First-principles data

We ran PBEsol0 on LiCu3ZrTe4 (space group P-43m, no. 215) and found that its median energy of optical transitions is 5.720 eV.
When beta-RuP4 (space group P-1) is calculated with B3LYP, the median energy of optical transitions is 5.536 eV.
We ran DD-RSH-CAM on MgCdHf2Ti2O10 (space group Cm, no. 8) and found that its median energy of optical transitions is 11.02 eV.
When La3AuO6 (space group P2/m, no. 10) is calculated with HSE06, the median energy of optical transitions is 9.299 eV.
We ran SOGGA on Sn2Ge3STe4 (space group Cm, no. 8) and found that its median energy of optical transitions is 1.841 eV.
When Sr2Sc2Ag2TeSe5 (space group Cm, no. 8) is calculated with HSE06, the median energy of optical transitions is 5.359 eV.
We ran PBEsol on Mg2Sn3GeO6 (space group Cm, no. 8) and found that its median energy of optical transitions is 4.800 eV.
When Ba2ZnAsSb (space group Cmc2_1, no. 36) is calculated with HSE06, the median energy of optical transitions is 3.213 eV.
We ran PBEsol on Cu2HgSiSe2Te2 (space group Aem2, no. 39) and found that its median energy of optical transitions is 2.652 eV.
When RaAlSiH (space group P3m1, no. 156) is calculated with HLE17, the median energy of optical transitions is 3.275 eV.
We ran HSE06 on Sn2ZnO3 (space group Pmn2_1, no. 31) and found that its median energy of optical transitions is 5.050 eV.
We ran r2SCAN on silica (space group P1, no. 1) and found that its median energy of optical transitions is 14.36 eV.
When calcium hydride fluoride (space group F-43m, no. 216) is calculated with LDA, the median energy of optical transitions is 8.558 eV and the energy relative to the composition-weighted average of CaF2 and CaH2 in their Fm-3m forms is 8.559 meV atom⁻¹.
When Ge2O3 (space group R-3, no. 148) is calculated with HSE06, the median energy of optical transitions is 9.068 eV.
We ran PBEsol on an In atom occupying a Ga lattice site (In_Ga) (site 3 of 3) in Ga5AlN5As (space group P3, no. 143) (20% In doping) and found that its median energy of optical transitions is 5.625 eV.
We ran r2SCANh on B2AsP (space group P-4m2) and found that its median energy of optical transitions is 6.705 eV.
When PbCaZnS3 (space group Cmcm, no. 63) is calculated with HSE06, the median energy of optical transitions is 5.649 eV.
When RhPS (space group P2_13, no. 198) is calculated with HSE03, the median energy of optical transitions is 4.140 eV.
When ScIn3Cr2O12 (space group Amm2, no. 38) is calculated with PBEsol, the median energy of optical transitions is 5.302 eV and the energy relative to the composition-weighted average of In2CrO6 and Sc2CrO6 in their I-42m forms is 9.095 meV atom⁻¹.
When Mg2CdS2Se (space group Cmc2_1, no. 36) is calculated with SCAN0, the median energy of optical transitions is 8.407 eV.
When Ca3SbBr3 (space group Pm-3m, no. 221) is calculated with PBEsol, the median energy of optical transitions is 4.736 eV, the isotropic Poisson ratio (VRH) is 0.241, the polycrystalline longitudinal sound velocity is 4.082 km/s, the polycrystalline shear wave velocity is 2.385 km/s and the elastic Debye temperature θD is 249.6 K.
When Pb2Sn2SeTe2S (space group Pm, no. 6) is calculated with PBEsol, the median energy of optical transitions is 1.773 eV and the energy relative to the composition-weighted average of Pb2Sn2SeTe3 and Pb2Sn2SeS3 in their R3m forms is 25.10 meV atom⁻¹.
We ran PBEsol on HfZr3O8 (space group I-42m, no. 121) and found that its median energy of optical transitions is 8.174 eV.
We ran r2SCAN+D3(BJ) on strontium indium sulfide (space group I422, no. 97) and found that its median energy of optical transitions is 6.295 eV.
When Na6AsPS8 (space group Pm, no. 6) is calculated with r2SCANh, the median energy of optical transitions is 8.252 eV.
When Ga2SeSTe (space group Cc) is calculated with mBJ, the median energy of optical transitions is 5.783 eV.
When Ba2BiSbO6 (space group C2/m, no. 12) is calculated with HSE06, the median energy of optical transitions is 8.498 eV.
When GeS2 (space group P42/nmc) is calculated with r2SCAN+D3(BJ), the median energy of optical transitions is 6.305 eV.
When KLiAg2I4 (space group I222, no. 23) is calculated with HSE06, the median energy of optical transitions is 7.378 eV.
We ran r2SCAN on NaSbSe2 (space group C2/m) and found that its median energy of optical transitions is 3.412 eV.
We ran PBEsol on wurtzite BeO (space group P63mc) and found that its median energy of optical transitions is 13.68 eV.
We ran RS-DDH on selenium dioxide (space group Pmc2_1, no. 26) and found that its median energy of optical transitions is 9.512 eV.